Calculated properties

## single-silanol-terminated (101) surface of α-cristobalite SiO₂ with a hydroxyl density of 4.9 nm⁻², etch step (*O)3Si(OCH3) + H2O(g) → (*O)3Si(OH) + CH3OH(g) (H2O replacing OCH3), 1.63 nm² surface cell
HSE06-D3(BJ)//r²SCAN+rVV10 results
computed E_gap (thin slab, incl. surface states, before reaction): 7.31 eV
highest occupied level of the slab relative to the vacuum level before reaction: -8.57 eV
slab conduction band minimum (CBM) including surface states, relative to vacuum, before reaction: -1.26 eV
computed gap between the highest occupied and lowest unoccupied levels of the thin slab at the TS, including surface states: 7.21 eV
computed band gap Eg of the thin slab after reaction (surface states included, any gas-phase product removed): 7.56 eV
highest occupied eigenvalue of the reacted slab, referenced to the vacuum level, with no gas-phase products present: -8.96 eV

## (111)-oriented silicon in which every top surface atom carries one H atom, etch step (*Si)3Si• + SF4(g) → (*Si)3SiF + SF3(g) (the dangling bond taking F from SF4), 1.15 nm² surface cell
HSE06-D3(BJ)//r²SCAN+rVV10 results
remark: a structure isn't fully relaxed; its k-points omit Γ, so the gap may be too wide
computed band gap Eg of the thin slab after reaction (surface states included, any gas-phase product removed): 1.84 eV
highest occupied eigenvalue of the reacted slab, referenced to the vacuum level, with no gas-phase products present: -5.50 eV
E_LUMO − E_vac of the slab (after the step, any gaseous product desorbed): -3.66 eV

## amorphous Si₃N₄ surface bearing 4.3 fluorine atoms and 4.3 NH groups per square nanometer, etch step (*N)2SiF2 + HF(g) + NH3(g) → (*N)SiF3 + *NH + NH3(g) (HF breaking the Si-N back bond, with NH3 as the proton's relay; once the site has reacted with 1 HF), Si site with initial bond lengths Si-F 1.58, 1.58 Å and Si-N 1.72, 1.74 Å, breaking the 1.72 Å bond, 1.16 nm² cell
HSE06-D3(BJ)//r²SCAN+rVV10 results
remark: its edge-sharing tetrahedra may be unusually reactive; one patch of a glass that a learned potential made; one site of one small amorphous model; the surface is metastable, as it has a lower form
computed band gap Eg of the thin slab after reaction (surface states included, any gas-phase product removed): 5.08 eV
highest occupied eigenvalue of the reacted slab, referenced to the vacuum level, with no gas-phase products present: -6.74 eV
E_LUMO − E_vac of the slab (after the step, any gaseous product desorbed): -1.67 eV

## H-terminated 4H-SiC(000-1), neutral S atom on C's site, 0.98 nm² supercell
HSE06-D3(BJ)//r²SCAN+rVV10 results
remark: its k-points omit Γ, so the gap may be too wide; the dopant has lost some of that site's bonds
computed gap of the thin slab with its surface states (with S in the top atomic layer): 3.13 eV
highest occupied level of the slab (with S in the top atomic layer, relative to vacuum): -4.83 eV
lowest unoccupied level of the slab (with S in the top atomic layer, relative to vacuum): -1.69 eV

## GaN(10-10) surface with one OH on every surface Ga atom and one H on every surface N atom, etch step *Ga + *OH + HCl(g) → *Ga-Cl + H2O(g) (HCl turning OH into H2O), 0.99 nm² surface cell
HSE06-D3(BJ)//r²SCAN+rVV10 results
computed E_gap (thin slab, incl. surface states, before reaction): 3.84 eV
highest occupied level of the slab relative to the vacuum level before reaction: -7.14 eV
slab conduction band minimum (CBM) including surface states, relative to vacuum, before reaction: -3.30 eV
computed band gap Eg of the thin slab after reaction (surface states included, any gas-phase product removed): 3.85 eV
highest occupied eigenvalue of the reacted slab, referenced to the vacuum level, with no gas-phase products present: -7.42 eV
E_LUMO − E_vac of the slab (after the step, any gaseous product desorbed): -3.57 eV

## NH₂/H-terminated AlN(10-10) (one NH₂ per surface Al, one H per surface N), reaction N-AlMe(OiPr)* + NH2 → N-Al(OiPr)(CH2)* + NH3 (hydrogen abstraction by a radical; following N-H* + AlMe2(OiPr) → N-AlMe(OiPr)* + CH4; the grafted Al is bonded to one N and one NH2 of the surface), 0.93 nm² supercell
HSE06-D3(BJ)//r²SCAN+rVV10 results
computed energy gap of the unreacted thin slab including surface states: 4.92 eV
highest occupied level of the slab relative to the vacuum level before the reaction: -5.89 eV
lowest unoccupied orbital energy of the unreacted slab on the vacuum scale: -0.97 eV
computed gap between the highest occupied and lowest unoccupied levels of the thin slab at the transition state (surface states included): 2.98 eV
computed thin-slab Eg including surface states after reaction and desorption of any gaseous byproduct: 3.60 eV
E_HOMO (slab, vs. vacuum, after reaction, any gas product removed): -5.79 eV

## Si0.5Ge0.5(100)-(2×1), with one H on each dimer atom, etch step (*Ge)2(*SiH)GeH + O(g) → (*Ge)2(*SiH)Ge• + OH(g) (O• taking H), 1.22 nm² cell
HSE06-D3(BJ)//r²SCAN+rVV10 results
remark: its k-points omit Γ, so the gap may be too wide; one random arrangement of the alloy
computed E_gap (thin slab, incl. surface states, before reaction): 2.07 eV
highest occupied level of the slab relative to the vacuum level before reaction: -5.25 eV
slab conduction band minimum (CBM) including surface states, relative to vacuum, before reaction: -3.18 eV

## fluorinated monoclinic ZrO2(-111), with 18.0 F per nm², etch step *ZrF5 + HF(g) → *ZrF5-F + H (on 1 O) (HF splitting its H-F bond), 1.33 nm² cell
HSE06-D3(BJ)//r²SCAN+rVV10 results
remark: the surface is metastable, as it has a lower form
computed E_gap (thin slab, incl. surface states, before reaction): 5.85 eV
highest occupied level of the slab relative to the vacuum level before reaction: -10.5 eV
slab conduction band minimum (CBM) including surface states, relative to vacuum, before reaction: -4.65 eV
computed gap between the highest occupied and lowest unoccupied levels of the thin slab at the TS, including surface states: 5.78 eV

## 4H-SiC(0001), with one H on each top Si atom, etch step (*C)SiH3 + H(g) → *CH + SiH3(g) (H• breaking the last Si-C back bond, from the C side; once the site has reacted with 2 H2), 0.98 nm² cell
HSE06-D3(BJ)//r²SCAN+rVV10 results
remark: on the hexagonally stacked one of this polytype's two terraces
computed E_gap (thin slab, incl. surface states, before reaction): 3.41 eV
highest occupied level of the slab relative to the vacuum level before reaction: -6.41 eV
slab conduction band minimum (CBM) including surface states, relative to vacuum, before reaction: -2.99 eV

## bare C-type (bixbyite) In₂O₃(111), etch step HCl(g) → Cl (on 2 In) + H (on 1 O) (HCl splitting its H-Cl bond, starting over In and O), 1.78 nm² surface cell
HSE06-D3(BJ)//r²SCAN+rVV10 results
computed E_gap (thin slab, incl. surface states, before reaction): 2.35 eV
highest occupied level of the slab relative to the vacuum level before reaction: -7.22 eV
slab conduction band minimum (CBM) including surface states, relative to vacuum, before reaction: -4.87 eV
computed HOMO–LUMO gap of the thin slab with the reaction products adsorbed, including surface states: 2.38 eV

## H-terminated Si(001)-(2×1) under +1.5% biaxial strain, neutral Sn atom on Si's site, 2.44 nm² supercell
HSE06-D3(BJ)//r²SCAN+rVV10 results
remark: its k-points omit Γ, so the gap may be too wide
computed gap of the thin slab with its surface states (with Sn in the third atomic layer (between the dimer rows)): 1.69 eV
highest occupied level of the slab (with Sn in the third atomic layer (between the dimer rows), relative to vacuum): -5.22 eV
lowest unoccupied level of the slab (with Sn in the third atomic layer (between the dimer rows), relative to vacuum): -3.54 eV
computed gap of the thin slab with its surface states (with Sn in the third atomic layer (under a dimer row)): 1.69 eV
highest occupied level of the slab (with Sn in the third atomic layer (under a dimer row), relative to vacuum): -5.24 eV
lowest unoccupied level of the slab (with Sn in the third atomic layer (under a dimer row), relative to vacuum): -3.54 eV

## Ge(100)(2×1) with two Br atoms per dimer (one on each Ge), etch step (*Ge)2GeBr2 + HF(g) → (*Ge)GeBr2F + *GeH (HF breaking the Ge-Ge back bond; once the site has reacted with 1 Br2), 1.28 nm² surface cell
HSE06-D3(BJ)//r²SCAN+rVV10 results
remark: includes the strain of a crowded layer; its k-points omit Γ, so the gap may be too wide
computed E_gap (thin slab, incl. surface states, before reaction): 1.42 eV
highest occupied level of the slab relative to the vacuum level before reaction: -6.21 eV
slab conduction band minimum (CBM) including surface states, relative to vacuum, before reaction: -4.79 eV

## bare α-Al2O3(0001), reaction AlMe3 → AlMe2* + Me* (dissociative adsorption), 1.37 nm² supercell
HSE06-D3(BJ)//r²SCAN+rVV10 results
remark: the path is probably at a poor site
computed HOMO–LUMO gap of the thin slab with adsorbed reaction products (including surface states): 5.26 eV

## (110) face of In₀.₅Ga₀.₅As with no preadsorbed species, etch step HF(g) → F (on 1 In) + H (on 1 As) (HF splitting its H-F bond, starting over In and As), 1.46 nm² surface cell
HSE06-D3(BJ)//r²SCAN+rVV10 results
remark: its k-points omit Γ, so the gap may be too wide; the alloy is an ordered stand-in
computed E_gap (thin slab, incl. surface states, before reaction): 1.97 eV
highest occupied level of the slab relative to the vacuum level before reaction: -5.54 eV
slab conduction band minimum (CBM) including surface states, relative to vacuum, before reaction: -3.57 eV
computed gap between the highest occupied and lowest unoccupied levels of the thin slab at the TS, including surface states: 2.00 eV
computed HOMO–LUMO gap of the thin slab with the reaction products adsorbed, including surface states: 2.00 eV

## clean AlN(0001)-2×2 with Al adatoms, neutral Ga atom on Al's site, 1.00 nm² cell
HSE06-D3(BJ)//r²SCAN+rVV10 results
remark: its k-points omit Γ, so the gap may be too wide
computed gap of the thin slab with its surface states (with Ga in an adatom's place): 1.87 eV
highest occupied level of the slab (with Ga in an adatom's place, relative to vacuum): -4.74 eV
lowest unoccupied level of the slab (with Ga in an adatom's place, relative to vacuum): -2.87 eV
computed gap of the thin slab with its surface states (with Ga in the top atomic layer (a site that bears an adatom)): 1.84 eV
highest occupied level of the slab (with Ga in the top atomic layer (a site that bears an adatom), relative to vacuum): -4.62 eV
lowest unoccupied level of the slab (with Ga in the top atomic layer (a site that bears an adatom), relative to vacuum): -2.78 eV

## amorphous InGaZnO₄ with a surface OH density of 6.9 nm⁻², reaction O-H* + InCl3 → O-InCl2* + HCl (first ligand exchange), 1.16 nm² supercell
HSE06-D3(BJ)//r²SCAN+rVV10 results
remark: one patch of a glass that a learned potential made
computed energy gap of the unreacted thin slab including surface states: 3.01 eV
highest occupied level of the slab relative to the vacuum level before the reaction: -6.69 eV
lowest unoccupied orbital energy of the unreacted slab on the vacuum scale: -3.68 eV
computed gap between the highest occupied and lowest unoccupied levels of the thin slab at the transition state (surface states included): 2.92 eV
computed thin-slab Eg including surface states after reaction and desorption of any gaseous byproduct: 2.97 eV
E_HOMO (slab, vs. vacuum, after reaction, any gas product removed): -7.34 eV